DFT results

crystal, symmetry, case, measured, theory, remark, result
Sn3Ge2, R3m, -, -, optPBE-vdW, -, volume per atom 32 Å3/atom
Na2SiN2, C2/m, -, -, LDA, without LO-TO splitting, highest Γ-point phonon frequency 1251 cm⁻¹
orthorhombic GaLaO3, -, under biaxial strain of +1.5% in the (001) plane, "unstrained GaLaO3 (orthorhombic perovskite, Pnma): band gap = 4.4 eV", HISS, -, calculated minimum direct band gap 6.391 eV
AlCa2Sr, P4mm, -, -, r2SCAN, -, basal-plane resistivity scaling figure of merit (ρ_0λ) 20.59 10⁻¹⁶ Ω m²; c-axis resistivity scaling figure of merit (ρ_0λ) 15.89 10⁻¹⁶ Ω m²
Ca4S3Se, Pm-3m, -, -, HSE06, -, calculated minimum direct band gap 3.281 eV
Al3Cu4Rh, P3m1, -, -, AM05, -, density of states N(E) averaged over approximately E_F ± 0.2 eV 0.359 states/eV per atom
MoNb2Sc, Immm, -, -, PET-MAD-S 1.6 (machine-learned potential), -, E_form 0.0 eV atom⁻¹
NaCsSeF6, P312, "+2% biaxial strain parallel to (0001), zero out-of-plane strain", -, r2SCAN, -, strain energy 2.576 meV/atom; mean biaxial stress (tension positive) 0.974 GPa
NiTiSi2, P4/nmm, -, -, PBEsol, without LO-TO splitting, highest Γ-point phonon frequency 395 cm⁻¹
Cu3FrS2, P-3m1, -, -, r2SCAN, -, "lowest q = 0 optical phonon frequency ν_opt (minus sign if imaginary) 50.49 cm⁻¹; relative permittivity ε_r (electronic contribution, averaged over directions) 4.721; mean long-wavelength refractive index 2.173"
GaZn2YMg, I-4m2, cell parameters taken from MgYZn2Pb, -, HSEsol, -, calculated electronic band gap 0.0 eV
GeSeH2, Cm, -, -, optB88-vdW, -, calculated minimum direct band gap 2.283 eV
Ag4ICl3, Pm-3m, -, -, PBEsol, -, polycrystalline longitudinal elastic wave velocity v_l 3.286 km/s; v_t (polycrystal) 1.290 km/s; Debye characteristic temperature from elastic data 155.1 K
Zn2Cd3S4Se, R3m, "[11-20] axis strained by -1.5%, remaining dimensions unchanged", -, PBE0+SOC, -, calculated minimum direct band gap 2.267 eV; strain energy 1.590 meV/atom; uniaxial stress σ (positive in tension) -1.440 GPa
wurtzite ZnTe, P63mc, +3.6% shear deformation between [1-100] and [11-20], -, r2SCAN, -, strain energy 2.851 meV/atom; τ_shear 0.889 GPa
PbTa2, I4/mmm, -, -, HSE06, without LO-TO splitting, highest Γ-point phonon frequency 165 cm⁻¹